Relaxed structures from a DFT study of HCO adsorbed on Rh(211) precovered with 5.6 Cl per nm²

They can include metastable forms and reference structures, such as a clean host or a free molecule. Learned potentials proposed many of the starting structures, and made any amorphous part.

A slab (CCl6HORh72), relaxed in rev-vdW-DF2 with the first 36 atoms held:
81
Lattice="10.4379 0 0 -2.0876 10.227 0 0 0 25" pbc="T T F"
Rh 9.394 0.852 6
Rh 7.307 2.557 6
Rh 5.219 4.261 6
Rh 3.131 5.966 6
Rh 1.044 7.67 6
Rh -1.044 9.375 6
Rh 3.479 0 6.778
Rh 1.392 1.704 6.778
Rh -0.696 3.409 6.778
Rh 7.654 5.114 6.778
Rh 5.567 6.818 6.778
Rh 3.479 8.523 6.778
Rh 5.915 0.852 7.556
Rh 3.827 2.557 7.556
Rh 1.74 4.261 7.556
Rh -0.348 5.966 7.556
Rh 8.002 7.67 7.556
Rh 5.915 9.375 7.556
Rh 0 0 8.334
Rh 8.35 1.704 8.334
Rh 6.263 3.409 8.334
Rh 4.175 5.114 8.334
Rh 2.088 6.818 8.334
Rh 0 8.523 8.334
Rh 2.436 0.852 9.112
Rh 0.348 2.557 9.112
Rh 8.698 4.261 9.112
Rh 6.611 5.966 9.112
Rh 4.523 7.67 9.112
Rh 2.436 9.375 9.112
Rh 6.959 0 9.89
Rh 4.871 1.704 9.89
Rh 2.783 3.409 9.89
Rh 0.696 5.114 9.89
Rh -1.392 6.818 9.89
Rh 6.959 8.523 9.89
Rh 9.39 0.842 10.643
Rh 7.298 2.542 10.636
Rh 1.036 7.662 10.632
Rh -1.058 9.363 10.644
Rh 5.197 4.25 10.659
Rh 3.13 5.95 10.658
Rh 7.649 5.095 11.396
Rh 5.568 6.797 11.433
Rh 3.457 8.516 11.438
Rh 1.378 10.22 11.399
Rh 1.377 1.685 11.451
Rh 9.729 3.394 11.451
Rh 5.928 0.844 12.217
Rh 3.834 2.551 12.187
Rh 1.735 4.283 12.205
Rh -0.347 5.967 12.181
Rh 8.013 7.673 12.208
Rh 5.911 9.388 12.198
Rh 8.341 1.701 12.982
Rh 6.249 3.391 12.973
Rh 4.203 5.145 13.043
Rh 2.095 6.829 12.986
Rh -0.007 8.5 12.976
Rh -2.085 10.217 13.003
Rh 2.413 0.853 13.703
Rh 0.31 2.517 13.736
Rh 8.691 4.208 13.714
Rh 6.62 5.975 13.699
Rh 4.517 7.704 13.711
Rh 2.417 9.332 13.716
Rh 6.996 8.53 14.439
Rh 7.012 0.008 14.537
Rh 4.847 1.787 14.478
Rh 0.725 5.103 14.527
Rh -1.36 6.907 14.481
Rh 2.728 3.373 14.556
Cl 4.078 5.146 15.467
Cl 3.442 0.052 15.721
Cl 7.679 5.162 15.716
O 0.332 2.631 15.825
C 1.197 3.577 15.902
Cl 6.58 1.842 16.046
Cl 0.322 6.782 16.147
Cl 5.809 8.93 16.384
H 1.47 3.927 16.919

A slab (CCl6HORh72), relaxed in rev-vdW-DF2 with the first 36 atoms held:
81
Lattice="10.4379 0 0 -2.0876 10.227 0 0 0 25" pbc="T T F"
Rh 9.394 0.852 6
Rh 7.307 2.557 6
Rh 5.219 4.261 6
Rh 3.131 5.966 6
Rh 1.044 7.67 6
Rh -1.044 9.375 6
Rh 3.479 0 6.778
Rh 1.392 1.704 6.778
Rh -0.696 3.409 6.778
Rh 7.654 5.114 6.778
Rh 5.567 6.818 6.778
Rh 3.479 8.523 6.778
Rh 5.915 0.852 7.556
Rh 3.827 2.557 7.556
Rh 1.74 4.261 7.556
Rh -0.348 5.966 7.556
Rh 8.002 7.67 7.556
Rh 5.915 9.375 7.556
Rh 0 0 8.334
Rh 8.35 1.704 8.334
Rh 6.263 3.409 8.334
Rh 4.175 5.114 8.334
Rh 2.088 6.818 8.334
Rh 0 8.523 8.334
Rh 2.436 0.852 9.112
Rh 0.348 2.557 9.112
Rh 8.698 4.261 9.112
Rh 6.611 5.966 9.112
Rh 4.523 7.67 9.112
Rh 2.436 9.375 9.112
Rh 6.959 0 9.89
Rh 4.871 1.704 9.89
Rh 2.783 3.409 9.89
Rh 0.696 5.114 9.89
Rh -1.392 6.818 9.89
Rh 6.959 8.523 9.89
Rh 9.377 0.852 10.649
Rh 7.301 2.541 10.647
Rh 5.209 4.248 10.64
Rh 3.124 5.96 10.644
Rh 1.033 7.663 10.641
Rh -1.056 9.368 10.639
Rh 1.381 1.685 11.413
Rh 7.647 5.102 11.391
Rh 5.554 6.793 11.441
Rh 1.374 10.226 11.429
Rh 9.708 3.379 11.473
Rh 3.457 8.502 11.451
Rh 5.931 0.853 12.189
Rh 3.826 2.562 12.21
Rh 1.735 4.267 12.187
Rh -0.346 5.973 12.199
Rh 8.005 7.68 12.19
Rh 5.931 9.366 12.179
Rh 10.407 0.003 12.976
Rh 6.241 3.411 12.962
Rh 4.166 5.08 13.01
Rh 2.079 6.829 12.989
Rh -0.021 8.519 12.996
Rh 8.308 1.741 13.204
Rh 2.426 0.847 13.695
Rh 0.319 2.556 13.723
Rh 8.73 4.283 13.714
Rh 6.571 5.925 13.702
Rh 4.512 7.593 13.724
Rh 2.381 9.333 13.727
Rh 4.855 10.144 14.417
Rh 4.94 1.741 14.495
Rh 2.838 3.461 14.49
Rh 0.726 5.199 14.471
Rh -1.285 6.861 14.486
Rh 6.965 8.539 14.479
C 7.641 1.635 15.248
Cl 1.276 1.733 15.73
O 6.607 2.263 15.68
Cl 7.71 5.143 15.722
H 8.514 1.622 15.934
Cl 2.035 10.102 15.947
Cl 5.059 8.221 16.019
Cl -1.716 8.532 16.089
Cl 2.319 5.067 16.17

A slab (CCl6HORh72), relaxed in rev-vdW-DF2 with the first 36 atoms held:
81
Lattice="10.4379 0 0 -2.0876 10.227 0 0 0 25" pbc="T T F"
Rh 9.394 0.852 6
Rh 7.307 2.557 6
Rh 5.219 4.261 6
Rh 3.131 5.966 6
Rh 1.044 7.67 6
Rh -1.044 9.375 6
Rh 3.479 0 6.778
Rh 1.392 1.704 6.778
Rh -0.696 3.409 6.778
Rh 7.654 5.114 6.778
Rh 5.567 6.818 6.778
Rh 3.479 8.523 6.778
Rh 5.915 0.852 7.556
Rh 3.827 2.557 7.556
Rh 1.74 4.261 7.556
Rh -0.348 5.966 7.556
Rh 8.002 7.67 7.556
Rh 5.915 9.375 7.556
Rh 0 0 8.334
Rh 8.35 1.704 8.334
Rh 6.263 3.409 8.334
Rh 4.175 5.114 8.334
Rh 2.088 6.818 8.334
Rh 0 8.523 8.334
Rh 2.436 0.852 9.112
Rh 0.348 2.557 9.112
Rh 8.698 4.261 9.112
Rh 6.611 5.966 9.112
Rh 4.523 7.67 9.112
Rh 2.436 9.375 9.112
Rh 6.959 0 9.89
Rh 4.871 1.704 9.89
Rh 2.783 3.409 9.89
Rh 0.696 5.114 9.89
Rh -1.392 6.818 9.89
Rh 6.959 8.523 9.89
Rh 9.393 0.851 10.641
Rh 7.298 2.544 10.643
Rh 5.21 4.252 10.642
Rh 3.127 5.96 10.644
Rh 1.036 7.66 10.642
Rh -1.054 9.364 10.643
Rh 7.644 5.099 11.405
Rh 5.561 6.798 11.446
Rh 3.461 8.512 11.446
Rh 1.38 10.214 11.405
Rh 1.375 1.688 11.458
Rh 9.729 3.39 11.458
Rh 5.916 0.853 12.212
Rh 3.827 2.558 12.184
Rh 1.746 4.269 12.222
Rh -0.346 5.966 12.184
Rh 8.003 7.671 12.212
Rh 5.907 9.365 12.19
Rh 8.344 1.7 13
Rh 6.248 3.389 12.988
Rh 4.176 5.116 12.986
Rh 2.09 6.82 12.986
Rh -0.017 8.504 12.988
Rh 8.347 10.22 13
Rh 2.392 0.824 13.718
Rh 0.327 2.531 13.747
Rh 8.68 4.213 13.718
Rh 6.59 5.969 13.705
Rh 2.443 9.355 13.705
Rh 4.504 7.646 13.759
Rh 6.994 0.048 14.462
Rh 4.946 1.732 14.485
Rh 2.795 3.465 14.541
Rh 0.748 5.136 14.541
Rh -1.379 6.896 14.485
Rh 6.999 8.566 14.462
Cl 7.619 5.123 15.706
Cl 1.408 10.193 15.705
O 0.446 2.677 15.829
C 1.258 3.671 15.906
Cl 4.008 7.037 15.898
Cl 4.505 3.309 16.171
Cl 0.254 6.779 16.171
Cl 6.304 9.851 16.289
H 1.536 4.011 16.923

A slab (CCl6HORh72), relaxed in rev-vdW-DF2 with the first 36 atoms held:
81
Lattice="10.4379 0 0 -2.0876 10.227 0 0 0 25" pbc="T T F"
Rh 9.394 0.852 6
Rh 7.307 2.557 6
Rh 5.219 4.261 6
Rh 3.131 5.966 6
Rh 1.044 7.67 6
Rh -1.044 9.375 6
Rh 3.479 0 6.778
Rh 1.392 1.704 6.778
Rh -0.696 3.409 6.778
Rh 7.654 5.114 6.778
Rh 5.567 6.818 6.778
Rh 3.479 8.523 6.778
Rh 5.915 0.852 7.556
Rh 3.827 2.557 7.556
Rh 1.74 4.261 7.556
Rh -0.348 5.966 7.556
Rh 8.002 7.67 7.556
Rh 5.915 9.375 7.556
Rh 0 0 8.334
Rh 8.35 1.704 8.334
Rh 6.263 3.409 8.334
Rh 4.175 5.114 8.334
Rh 2.088 6.818 8.334
Rh 0 8.523 8.334
Rh 2.436 0.852 9.112
Rh 0.348 2.557 9.112
Rh 8.698 4.261 9.112
Rh 6.611 5.966 9.112
Rh 4.523 7.67 9.112
Rh 2.436 9.375 9.112
Rh 6.959 0 9.89
Rh 4.871 1.704 9.89
Rh 2.783 3.409 9.89
Rh 0.696 5.114 9.89
Rh -1.392 6.818 9.89
Rh 6.959 8.523 9.89
Rh 7.288 2.546 10.641
Rh 5.217 4.245 10.637
Rh 3.124 5.954 10.637
Rh 1.043 7.658 10.626
Rh 9.375 0.838 10.687
Rh -1.071 9.37 10.656
Rh 9.734 3.389 11.394
Rh 5.548 6.786 11.403
Rh 3.479 8.517 11.439
Rh 1.375 10.207 11.399
Rh 1.383 1.688 11.454
Rh 7.632 5.078 11.469
Rh 5.89 0.864 12.205
Rh 3.831 2.552 12.195
Rh 1.75 4.277 12.203
Rh -0.333 5.97 12.17
Rh 8.01 7.645 12.192
Rh 5.913 9.361 12.183
Rh 8.383 1.728 13.014
Rh 4.191 5.084 12.965
Rh 2.097 6.802 12.984
Rh -0.004 8.51 12.951
Rh 10.433 0.004 13.075
Rh 6.295 3.386 13.138
Rh 2.414 0.826 13.705
Rh 0.407 2.576 13.712
Rh 8.718 4.309 13.722
Rh 6.622 5.949 13.725
Rh 4.485 7.663 13.71
Rh 2.409 9.294 13.696
Rh 2.798 3.48 14.446
Rh 4.804 10.151 14.436
Rh 0.819 5.205 14.488
Rh -1.377 6.867 14.452
Rh 6.917 8.477 14.508
Rh 4.934 1.731 14.669
C 6.695 2.625 15.01
O 7.693 1.736 15.09
Cl 8.276 10.129 15.477
Cl 1.461 10.18 15.705
H 6.701 3.357 15.84
Cl -0.506 3.503 15.756
Cl 5.606 6.859 15.764
Cl 0.21 6.811 16.163
Cl 3.979 3.217 16.401

A slab (CCl6HORh72), relaxed in rev-vdW-DF2 with the first 36 atoms held:
81
Lattice="10.4379 0 0 -2.0876 10.227 0 0 0 25" pbc="T T F"
Rh 9.394 0.852 6
Rh 7.307 2.557 6
Rh 5.219 4.261 6
Rh 3.131 5.966 6
Rh 1.044 7.67 6
Rh -1.044 9.375 6
Rh 3.479 0 6.778
Rh 1.392 1.704 6.778
Rh -0.696 3.409 6.778
Rh 7.654 5.114 6.778
Rh 5.567 6.818 6.778
Rh 3.479 8.523 6.778
Rh 5.915 0.852 7.556
Rh 3.827 2.557 7.556
Rh 1.74 4.261 7.556
Rh -0.348 5.966 7.556
Rh 8.002 7.67 7.556
Rh 5.915 9.375 7.556
Rh 0 0 8.334
Rh 8.35 1.704 8.334
Rh 6.263 3.409 8.334
Rh 4.175 5.114 8.334
Rh 2.088 6.818 8.334
Rh 0 8.523 8.334
Rh 2.436 0.852 9.112
Rh 0.348 2.557 9.112
Rh 8.698 4.261 9.112
Rh 6.611 5.966 9.112
Rh 4.523 7.67 9.112
Rh 2.436 9.375 9.112
Rh 6.959 0 9.89
Rh 4.871 1.704 9.89
Rh 2.783 3.409 9.89
Rh 0.696 5.114 9.89
Rh -1.392 6.818 9.89
Rh 6.959 8.523 9.89
Rh 9.391 0.845 10.639
Rh 3.122 5.956 10.64
Rh 1.045 7.664 10.633
Rh -1.054 9.365 10.637
Rh 7.29 2.55 10.653
Rh 5.22 4.234 10.68
Rh 1.391 1.689 11.447
Rh 9.741 3.381 11.424
Rh 7.634 5.11 11.42
Rh 5.554 6.803 11.401
Rh 1.375 10.206 11.4
Rh 3.469 8.504 11.459
Rh 5.903 0.855 12.228
Rh 3.822 2.557 12.195
Rh 1.743 4.27 12.228
Rh -0.353 5.955 12.184
Rh 8.001 7.675 12.208
Rh 5.914 9.379 12.182
Rh 8.367 1.679 12.961
Rh 4.155 5.123 12.981
Rh 2.088 6.808 12.997
Rh -0.003 8.505 12.963
Rh 8.35 10.21 13.009
Rh 6.243 3.412 13.126
Rh 2.389 0.808 13.71
Rh 0.328 2.513 13.729
Rh 8.725 4.271 13.698
Rh 6.609 5.981 13.696
Rh 4.481 7.654 13.733
Rh 2.441 9.324 13.708
Rh -1.379 6.872 14.44
Rh 6.959 0.04 14.464
Rh 4.869 1.676 14.514
Rh 2.76 3.462 14.542
Rh 0.707 5.138 14.548
Rh 7.043 8.58 14.487
Cl 7.323 3.441 15.366
Cl 5.517 6.747 15.712
Cl 1.375 10.091 15.708
O 0.407 2.623 15.807
C 1.204 3.627 15.893
Cl 6.437 10.112 16.191
Cl 4.251 3.14 16.32
Cl -0.126 6.466 16.352
H 1.462 3.962 16.916
